Computed values

hexagonal CdCaSi [P6₃/mmc, #194] by optB86b-vdW => E_f -0.37 eV atom⁻¹